Computed values

formula & symmetry & functional & result \\
\hline
MgTi2 & Cmcm & r2SCAN & ⟨V_Bader⟩(Mg) 8.4 Å³; ⟨V_Bader⟩(Ti) 24.0 Å³ \\
La3Mg3Pd2Pt & P-62m & r2SCAN & ⟨V_Bader⟩(La) 24.4 Å³; ⟨V_Bader⟩(Mg) 8.9 Å³; ⟨V_Bader⟩(Pd) 35.2 Å³; ⟨V_Bader⟩(Pt) 44.5 Å³ \\
SrBiInCl6 & P-31c & r2SCAN+rVV10 & ⟨V_Bader⟩(Sr) 19.1 Å³; ⟨V_Bader⟩(Bi) 20.4 Å³; ⟨V_Bader⟩(In) 31.6 Å³; ⟨V_Bader⟩(Cl) 36.2 Å³ \\
SrCa2Bi2 & P-3m1 & r2SCAN+rVV10 & ⟨V_Bader⟩(Sr) 22.7 Å³; ⟨V_Bader⟩(Ca) 17.3 Å³; ⟨V_Bader⟩(Bi) 65.3 Å³ \\
Sc2MgC & R-3m & r2SCAN & ⟨V_Bader⟩(Sc) 12.9 Å³; ⟨V_Bader⟩(Mg) 32.8 Å³; ⟨V_Bader⟩(C) 18.5 Å³ \\
FeCo7 & Cmmm & r2SCAN & ⟨V_Bader⟩(Fe) 10.6 Å³; ⟨V_Bader⟩(Co) 11.0 Å³ \\
K2LiScCl6 & P21/c & r2SCAN+rVV10 & ⟨V_Bader⟩(K) 20.8 Å³; ⟨V_Bader⟩(Li) 3.7 Å³; ⟨V_Bader⟩(Sc) 9.5 Å³; ⟨V_Bader⟩(Cl) 31.1 Å³ \\
CuC32N8Cl16 & C2/m & r2SCAN+rVV10 & ⟨V_Bader⟩(Cu) 11.7 Å³; ⟨V_Bader⟩(C) 8.0 Å³; ⟨V_Bader⟩(N) 13.2 Å³; ⟨V_Bader⟩(Cl) 27.9 Å³ \\
LaAl3Si2 & P6/mmm & r2SCAN & ⟨V_Bader⟩(La) 22.9 Å³; ⟨V_Bader⟩(Al) 12.2 Å³; ⟨V_Bader⟩(Si) 26.8 Å³ \\
Ba2MgBi3 & Pnma & r2SCAN+rVV10 & ⟨V_Bader⟩(Ba) 30.2 Å³; ⟨V_Bader⟩(Mg) 9.3 Å³; ⟨V_Bader⟩(Bi) 50.0 Å³ \\
YRuGa4 & P21/m & r2SCAN & ⟨V_Bader⟩(Y) 15.6 Å³; ⟨V_Bader⟩(Ru) 19.7 Å³; ⟨V_Bader⟩(Ga) 17.6 Å³ \\
Li4NiCuGa2 & P-4m2 & r2SCAN & ⟨V_Bader⟩(Li) 3.3 Å³; ⟨V_Bader⟩(Ni) 20.8 Å³; ⟨V_Bader⟩(Cu) 21.5 Å³; ⟨V_Bader⟩(Ga) 23.4 Å³ \\
DyRhGe & Pnma & r2SCAN & ⟨V_Bader⟩(Dy) 16.1 Å³; ⟨V_Bader⟩(Rh) 20.9 Å³; ⟨V_Bader⟩(Ge) 18.7 Å³ \\
Rb5CeO4 & Cmmm & r2SCAN+rVV10 & ⟨V_Bader⟩(Rb) 35.2 Å³; ⟨V_Bader⟩(Ce) 16.8 Å³; ⟨V_Bader⟩(O) 18.1 Å³ \\
Sc2ZnAl & Fm-3m & r2SCAN & ⟨V_Bader⟩(Sc) 12.5 Å³; ⟨V_Bader⟩(Zn) 23.3 Å³; ⟨V_Bader⟩(Al) 27.4 Å³ \\
RbNaPu2I8 & P2/m & r2SCAN+U & ⟨V_Bader⟩(Rb) 29.9 Å³; ⟨V_Bader⟩(Na) 11.3 Å³; ⟨V_Bader⟩(Pu) 23.5 Å³; ⟨V_Bader⟩(I) 57.1 Å³ \\
LiMgVO4 & Cmcm & r2SCAN & ⟨V_Bader⟩(Li) 3.2 Å³; ⟨V_Bader⟩(Mg) 4.8 Å³; ⟨V_Bader⟩(V) 7.4 Å³; ⟨V_Bader⟩(O) 14.9 Å³ \\
MgFeGaO4 & Imma & r2SCAN+U & ⟨V_Bader⟩(Mg) 5.3 Å³; ⟨V_Bader⟩(Fe) 7.5 Å³; ⟨V_Bader⟩(Ga) 7.0 Å³; ⟨V_Bader⟩(O) 13.6 Å³ \\
SrMg2IrGa & P4/mmm & r2SCAN & ⟨V_Bader⟩(Sr) 23.0 Å³; ⟨V_Bader⟩(Mg) 10.0 Å³; ⟨V_Bader⟩(Ir) 52.5 Å³; ⟨V_Bader⟩(Ga) 25.8 Å³ \\
FrYZnPo3 & Cmcm & r2SCAN+rVV10 & ⟨V_Bader⟩(Fr) 44.2 Å³; ⟨V_Bader⟩(Y) 17.0 Å³; ⟨V_Bader⟩(Zn) 18.1 Å³; ⟨V_Bader⟩(Po) 50.7 Å³ \\
La2Fe2I & P63/mmc & r2SCAN+rVV10 & ⟨V_Bader⟩(La) 25.2 Å³; ⟨V_Bader⟩(Fe) 20.2 Å³; ⟨V_Bader⟩(I) 42.3 Å³ \\
EuGa2Te4 & Cccm & r2SCAN+rVV10 & ⟨V_Bader⟩(Eu) 22.7 Å³; ⟨V_Bader⟩(Ga) 16.6 Å³; ⟨V_Bader⟩(Te) 41.2 Å³ \\
sanguite (potassium copper trichloride) & - & r2SCAN+U & ⟨V_Bader⟩(K) 20.8 Å³; ⟨V_Bader⟩(Cu) 11.6 Å³; ⟨V_Bader⟩(Cl) 29.5 Å³ \\
ScTiPdPt & F-43m & r2SCAN & ⟨V_Bader⟩(Sc) 9.9 Å³; ⟨V_Bader⟩(Ti) 10.5 Å³; ⟨V_Bader⟩(Pd) 21.1 Å³; ⟨V_Bader⟩(Pt) 25.3 Å³ \\
Tm6Cu16Al7 & Fm-3m & r2SCAN & ⟨V_Bader⟩(Tm) 16.7 Å³; ⟨V_Bader⟩(Cu) 17.2 Å³; ⟨V_Bader⟩(Al) 10.0 Å³ \\
CsLaHgI6 & C2 & r2SCAN+rVV10 & ⟨V_Bader⟩(Cs) 42.7 Å³; ⟨V_Bader⟩(La) 23.6 Å³; ⟨V_Bader⟩(Hg) 25.6 Å³; ⟨V_Bader⟩(I) 54.8 Å³ \\
Sc4RhPd2In & R-3m & r2SCAN & ⟨V_Bader⟩(Sc) 11.2 Å³; ⟨V_Bader⟩(Rh) 26.7 Å³; ⟨V_Bader⟩(Pd) 25.6 Å³; ⟨V_Bader⟩(In) 26.6 Å³ \\
CaMg2Zn9 & R-3m & r2SCAN & ⟨V_Bader⟩(Ca) 13.7 Å³; ⟨V_Bader⟩(Mg) 6.9 Å³; ⟨V_Bader⟩(Zn) 18.9 Å³ \\
K3DyAs2S8 & C2/c & r2SCAN+rVV10 & ⟨V_Bader⟩(K) 21.5 Å³; ⟨V_Bader⟩(Dy) 15.8 Å³; ⟨V_Bader⟩(As) 13.9 Å³; ⟨V_Bader⟩(S) 32.3 Å³ \\
CrFe & P4/nmm & r2SCAN & ⟨V_Bader⟩(Cr) 11.9 Å³; ⟨V_Bader⟩(Fe) 12.7 Å³ \\
HfMn2Pt8 & C2/m & r2SCAN & ⟨V_Bader⟩(Hf) 11.2 Å³; ⟨V_Bader⟩(Mn) 10.2 Å³; ⟨V_Bader⟩(Pt) 17.4 Å³ \\
Sr3Ag4Zn4 & Immm & r2SCAN & ⟨V_Bader⟩(Sr) 20.6 Å³; ⟨V_Bader⟩(Ag) 27.6 Å³; ⟨V_Bader⟩(Zn) 23.0 Å³ \\